Simulation summary

InGaPAs (R3m), (11-20) surface, 10.3 Å film
functional: MACE-MPA-0 (machine-learned potential)
surface energy per unit area: 0.50 J m⁻²

Bi₃SbTe₆ (Cm, monoclinic), freestanding sheet, N = 3 layers
functional: DFT (LDA)
theoretical smallest direct gap: 0.413 eV